First-principles data

MgScAg10 (Imm2) was studied in BLYP (remark: doubtful: it includes the strain energy of another functional's geometry), where its energy of mixing from ScAg5 and MgAg5 in the P-62m structure equals 8.137 meV/atom.